DFT results

Crystal  Space group  System  Functional  Remark  Result
Si  No. 227  Si-site Ag impurity at the 30-degree Shockley partial dislocation, Burgers vector 1/6⟨112⟩, line along ⟨110⟩, glide plane (111), core structure: glide set, with its core atoms paired along the line, one defect per 15.4 Å of line  r²SCAN  this method missed its lab check  binding energy to the dislocation (positive = attractive) at a Fermi level 0.14 eV above the VBM 1.28 eV; binding energy to the dislocation (positive = attractive) at a Fermi level 0.73 eV above the VBM 1.51 eV
GaN  P63mc  interstitial O at the threading screw (c-type) dislocation, Burgers vector [0001], line along [0001], lowest core structure found, one defect per 10.4 Å of line  HSE06 on r2SCAN geometries  the same calculation in r2SCAN missed its lab check in Si; the core shifts or is rebuilt, so it depends on the defects' spacing  defect–dislocation binding energy at midgap EF, q = +2 at the core and q = 0 in the bulk, positive for attraction 4.01 eV; binding energy to the dislocation in charge state +2 (positive = attractive) 4.22 eV; binding energy to the dislocation in charge state 0 (positive = attractive) 3.78 eV; binding energy to the dislocation in charge state -2 (positive = attractive) 3.48 eV
SiC  No. 216  Ga_Si at the Si core of the 90° Shockley partial dislocation, Burgers vector 1/6⟨112⟩, line along ⟨110⟩, glide plane (111), core structure: glide set, with the double-period reconstruction, one defect per 12.3 Å of line  r²SCAN  this method missed its lab check in Si  binding energy to the dislocation (positive = attractive) at a Fermi level 0.52 eV above the VBM 1.58 eV; binding energy to the dislocation (positive = attractive) at a Fermi level 1.72 eV above the VBM 0.59 eV
GaAs  No. 216  V_Ga at the Ga core of the full 60° dislocation, Burgers vector 1/2⟨110⟩, line along ⟨110⟩, glide plane (111), core structure: glide set, with a 5/7 ring and a single period, one defect per 16.0 Å of line  HSE06 on r2SCAN geometries  the same calculation in r2SCAN missed its lab check in Si; includes the potential of a charged line, which depends on the cell  binding energy to the dislocation (positive = attractive) at a Fermi level 0.17 eV above the VBM 2.19 eV; binding energy to the dislocation (positive = attractive) at a Fermi level 1.08 eV above the VBM 1.75 eV